DFT results

Within r2SCAN+rVV10, the H_i defect in SiB31P32 in R3m, rhombohedral is found to have a binding energy of one added H atom of -0.87 eV, a volume that one added H atom takes up of 3.9 Å³ and a change of the cell's net moment with one H atom added of 0.00 μB.
Within r²SCAN, the H_i defect in ZrScN2 in I41/amd, tetragonal is found to have a binding energy of one added H atom of -1.53 eV, a volume that one added H atom takes up of 3.1 Å³ and a change of the cell's net moment with one H atom added of 0.00 μB.
Within r²SCAN, the H_i defect in MgSc3Sb3Te in P4/mmm, tetragonal (remark: in a cell of 16 atoms) is found to have a binding energy of one added H atom of -0.98 eV and a volume that one added H atom takes up of 2.4 Å³.
Interstitial H in HfTi3C4 in Pm-3m was studied in r²SCAN, where its binding energy of one added H atom equals -0.74 eV, its volume that one added H atom takes up equals 2.7 Å³ and its change of the cell's net moment with one H atom added equals 0.00 μB.
The H_i defect in PtY2 in Pnma, orthorhombic was studied in r²SCAN, where its binding energy of one added H atom equals 0.57 eV, its volume that one added H atom takes up equals 1.0 Å³ and its change of the cell's net moment with one H atom added equals 0.00 μB.
The H_i defect in Co14Mn4V in P-1, triclinic was studied in r²SCAN, where its binding energy of one added H atom equals -0.33 eV, its volume that one added H atom takes up equals 3.0 Å³, its change of the cell's net moment with one H atom added equals 0.79 μB and its net moment lost on adding one H atom equals -0.79 μB.
The H_i defect in Ta4TiC5 in R-3m, rhombohedral was studied in r²SCAN, where its binding energy of one added H atom equals -1.30 eV, its volume that one added H atom takes up equals 2.6 Å³ and its change of the cell's net moment with one H atom added equals 0.00 μB.
Within r2SCAN+rVV10, interstitial H in LiCdBi in F-43m (remark: in a cell of 9 atoms) is found to have a binding energy of one added H atom of -1.17 eV and a volume that one added H atom takes up of 3.9 Å³.
The H_i defect in MnLiPO4 in Cmcm, orthorhombic was studied in r2SCAN+U, where its binding energy of one added H atom equals -2.56 eV, its volume that one added H atom takes up equals 7.5 Å³ and its change of the cell's net moment with one H atom added equals 1 μB.
Within DFT-LDA, the H_i defect in CrMoB2 in I41md, tetragonal is found to have a binding energy of one added H atom of -0.69 eV, a volume that one added H atom takes up of 2.4 Å³ and a change of the cell's net moment with one H atom added of 0.00 μB.
The H_i defect in Al9Ir2Cs in P6/mmm, hexagonal was studied in r²SCAN, where its binding energy of one added H atom equals 0.62 eV, its volume that one added H atom takes up equals 3.9 Å³ and its change of the cell's net moment with one H atom added equals 0.00 μB.
The H_i defect in PtNi6Ge in P4/mmm, tetragonal was studied in r²SCAN (remark: in a cell of 16 atoms), where its binding energy of one added H atom equals 0.00 eV and its volume that one added H atom takes up equals 1.7 Å³.
The H_i defect in Fe10Si6B in P-31m, trigonal was studied in r²SCAN (remark: in a cell of 34 atoms), where its binding energy of one added H atom equals -0.30 eV and its volume that one added H atom takes up equals -0.2 Å³.
Within r²SCAN, interstitial H in MgSiN2 in R-3m (remark: in a cell of 24 atoms) is found to have a binding energy of one added H atom of -3.99 eV and a volume that one added H atom takes up of 8.2 Å³.
Interstitial H in La2RuAl3 in P63/mmc was studied in r²SCAN, where its binding energy of one added H atom equals 0.13 eV, its volume that one added H atom takes up equals 5.0 Å³ and its change of the cell's net moment with one H atom added equals 0.00 μB.
Interstitial H in AuAl in Pnma was studied in r²SCAN (remark: in a cell of 16 atoms), where its binding energy of one added H atom equals -1.12 eV and its volume that one added H atom takes up equals 6.3 Å³.